DFT results

ZrTaCN (R3m), (11-20) surface, 8.0 Å film; PET-OMat-S (machine-learned potential); surface energy per unit area: 2.54 J m⁻²
rock-salt ZrC (Fm-3m), (001) surface, 9.4 Å film; DFT (PBEsol) (remark: doubtful: it includes the strain energy of another functional's geometry); surface energy per unit area: 1.86 J m⁻²; vs experiment: ZrC (Fm-3m): mean surface energy 0.9 J/m²
rutile hafnium dioxide, (001) face, 8.0 Å slab; vdW-DF-C09 (remark: doubtful: it includes the strain energy of another functional's geometry); surface energy per unit area: 2.41 J m⁻²
zinc-blende GaP (F-43m), (110) surface, 15.4 Å film; PBE+D3 (remark: doubtful: it includes the strain energy of another functional's geometry); surface energy per unit area: 0.97 J m⁻²; vs experiment: surface energy 1.9 J/m² (zinc-blende, (110) face)
Ag (metallic silver), (110) face, 10.0 Å slab; DFT (PBEsol); surface energy per unit area: 1.19 J m⁻²; vs experiment: Ag (Fm-3m): mean surface energy 1.14 J/m² (crystal-vapor)
orthorhombic ZrO2 (zirconium oxide) (Pca21, No. 29), (100) face, 5.3 Å slab; rigid-ion Morse (force field); surface energy per unit area: 2.42 J m⁻²; vs experiment: ZrO2 (amorphous): mean surface energy 0.7 J/m² (surface enthalpy, derived from calorimetric data)
D0c Pt3Al, (101) face, 6.7 Å slab; EAM (force field) (remark: doubtful); surface energy per unit area: 1.86 J m⁻²
orthorhombic LaScO3 (Pnma), (001) surface, 8.5 Å film; DFT (PBE) (remark: doubtful: it includes the strain energy of another functional's geometry); surface energy per unit area: 1.14 J m⁻²
CuPt-ordered AlGaAs2 (R3m, No. 160), (11-20) face, 10.2 Å slab; WC (remark: doubtful: it includes the strain energy of another functional's geometry); surface energy per unit area: 0.77 J m⁻²
α-tellurium(IV) oxide (P41212, No. 92), (001) face, 7.4 Å slab; PET-OMat-S (machine-learned potential); surface energy per unit area: 0.04 J m⁻²
rhombohedral Ga1 O4 Tl1 Zn1 (R3m, No. 160), (11-20) face, 5.1 Å slab; SevenNet-0+D3(BJ) (machine-learned potential); surface energy per unit area: 1.04 J m⁻²
rhombohedral C1 N1 Nb1 Ta1 (R3m, No. 160), (11-20) face, 7.8 Å slab; PET-OMAD-S (machine-learned potential); surface energy per unit area: 2.99 J m⁻²
zinc blende gallium mononitride, (110) face, 6.4 Å slab; PET-OMAD-S (machine-learned potential); surface energy per unit area: 1.86 J m⁻²
rhombohedral GeS (germanium(II) sulfide) (R3m, No. 160), (11-20) face, 7.5 Å slab; DFT (PBE) (remark: doubtful: the cells may differ in a second way, such as a distortion that only some of them made, so their differences needn't come from the stated change); surface energy per unit area: 0.22 J m⁻²
trigonal C1 Ga2 O1 (P3m1, No. 156), (11-20) face, 6.7 Å slab; r2SCAN meta-GGA (remark: doubtful: it includes the strain energy of another functional's geometry); surface energy per unit area: 1.17 J m⁻²
antiferrodistortive strontium titanium oxide, (100) face, 11.0 Å slab; DFT (PBE) (remark: doubtful: it includes the strain energy of another functional's geometry); surface energy per unit area: 0.93 J m⁻²
rhombohedral B2 N1 P1 (R3m, No. 160), (11-20) face, 5.8 Å slab; DFT-LDA (remark: doubtful: it includes the strain energy of another functional's geometry); surface energy per unit area: 0.36 J m⁻²
rhombohedral Al1 Ga1 N1 P1 (R3m, No. 160), (11-20) face, 3.5 Å slab; r2SCAN meta-GGA (remark: doubtful: it includes the strain energy of another functional's geometry); surface energy per unit area: 0.51 J m⁻²
WMo3 (Cmmm), (010) surface, 8.9 Å film; PET-MAD-S 1.6 (machine-learned potential); surface energy per unit area: 3.11 J m⁻²
orthorhombic Si2 Ta1 Ti1 (Cmmm, No. 65), (100) face, 8.9 Å slab; PET-OMat-S (machine-learned potential); surface energy per unit area: 1.81 J m⁻²
monoclinic Nb2 Se3 (P21/m, No. 11), (010) face, 3.4 Å slab; DFT-LDA (remark: doubtful: it includes the strain energy of another functional's geometry); surface energy per unit area: 0.99 J m⁻²
rhombohedral As1 Ga1 In1 P1 (R3m, No. 160), (11-20) face, 8.1 Å slab; PBE+D3(BJ) (remark: doubtful: it includes the strain energy of another functional's geometry); surface energy per unit area: 0.69 J m⁻²
tetragonal B1 Ge1 Li1 O4 (I-4, No. 82), (100) face, 11.4 Å slab; DFT (PBE); surface energy per unit area: 1.42 J m⁻²
wurtzite indium monoantimonide, (10-10) face, 8.0 Å slab; DFT (PBEsol); surface energy per unit area: 0.37 J m⁻²